Sn5Ge3P8 [Cm] by LDA (remark: doubtful: it includes the strain energy of another functional's geometry) -> E_mix (ref. GeP and SnP, both R-3m) 18.38 meV/atom